DFT results

P at the Σ7 [-111] symmetric tilt boundary with a (321) boundary plane in bcc Mo, Mo-site substitution at the loosest site, GB area per solute 0.93 nm² by r2SCAN (remark: this method missed its lab check) -> segregation energy from a substitutional site in bulk Mo (negative if bound) -0.37 eV